Simulation summary

* orthorhombic InGa₅P₆ [Pmm2, No. 25], +2.25% shear deformation between [100] and [010]: GFN1-xTB (tight binding) energy relative to the unstrained cell 0.925 meV/atom, shear stress 0.582 GPa
* cubic tripotassium hexafluoroaluminate, under biaxial strain of -2% in the (001) plane: PBEsol energy relative to the unstrained cell 5.392 meV/atom, mean in-plane stress, positive in tension -2.505 GPa
* tetragonal CSi₇ [P4̄m2, No. 115], ε_[110] = -3%, uniaxial: MACE-MPA-0 (machine-learned potential) energy relative to the unstrained cell 3.136 meV/atom, uniaxial stress, positive in tension -1.840 GPa
* orthorhombic ScHSSe [Cmc2₁, No. 36], under biaxial strain of +3% in the (010) plane: PET-MAD-S 1.6+D3(BJ) (machine-learned potential) energy relative to the unstrained cell 12.30 meV/atom, mean in-plane stress, positive in tension 2.941 GPa
* Zr4NiGaN2 [P-6m2], +0.75% biaxial strain in the (0001) plane: MACE-MPA-0 (machine-learned potential) energy relative to the unstrained cell 1.294 meV/atom, mean in-plane stress, positive in tension 1.774 GPa
* antiperovskite Ti₃InN, under biaxial strain of -1.2% in the (111) plane: r²SCAN energy relative to the unstrained cell 1.514 meV/atom, mean in-plane stress, positive in tension -1.868 GPa
* Ag3PS4 [I-42m], -3% biaxial strain in the (001) plane, other dimensions held: SCAN+rVV10 energy relative to the unstrained cell 17.58 meV/atom, mean in-plane stress, positive in tension -4.779 GPa
* monoclinic Sn₂Ge₂SeTe₃ [Cm, No. 8], +3% shear deformation between [010] and [001]: r²SCAN energy relative to the unstrained cell 2.407 meV/atom, shear stress 0.860 GPa
* hexagonal SnSSe [P6₃mc, No. 186], (0001)-plane biaxial strain: +3%, cell clamped out of plane: LDA energy relative to the unstrained cell 19.21 meV/atom, mean in-plane stress, positive in tension 4.108 GPa
* Sn3SeTe2 [I4/mmm], +1.5% uniaxial strain along [001]: MS-B86bl energy relative to the unstrained cell 2.485 meV/atom, uniaxial stress, positive in tension 1.700 GPa
* monoclinic MgGaSiN₃ [Cc, No. 9], (001)-plane biaxial strain: +2%, cell clamped out of plane: SevenNet-l3i5 (machine-learned potential) energy relative to the unstrained cell 11.36 meV/atom, mean in-plane stress, positive in tension 7.800 GPa
* LiF2H [R-3m], +1.5% biaxial strain in the (11-20) plane: PBEsol energy relative to the unstrained cell 1.702 meV/atom, mean in-plane stress, positive in tension 2.135 GPa